Calculated properties

DFT (r2SCAN) run on amorphous InGaZnO4 (cooled at 270 K/ps), O atom (bonded to 2 In and 1 Ga; 2.74 Å from the defect) at an O vacancy (charge 0; the missing O was bonded to 2 In and 1 Ga; nearest metals Ga at 1.6 Å, In at 1.7 Å, In at 2.5 Å, In at 3.5 Å and In at 3.5 Å) (remark: not checked against measurements; a learned potential made the glass; with the core hole its sign may differ) finished: O 1s BE shift (initial state only) vs. mean O BE of the defect-free film = -0.18 eV, O 1s BE shift (initial state only, same atom, defective minus pristine) = 0.13 eV